Computed values

With r²SCAN, we obtain for an O atom (bonded to 2 In, 1 Ga and 1 Zn; to 1 In, 1 Ga and 1 Zn without the defect; 2.62 Å from the defect) at interstitial H (charge -1; as H on metal; nearest metals Ga at 1.5 Å, Ga at 2.8 Å, Zn at 3.0 Å, Ga at 3.1 Å and Zn at 3.7 Å) in low-density non-crystalline InGaZnO4 (mass density 5.24 g/cm³) (remark: not checked against measurements; a learned potential made the glass; usually not the lowest form at this charge; without the cell's charged background, about 0.2 eV higher per unit of positive charge; with the core hole its sign may differ) an initial-state O 1s binding-energy shift (relative to its element's mean in the defect-free film) of 0.02 eV and an initial-state O 1s binding-energy shift (relative to the same atom without the defect) of 0.11 eV.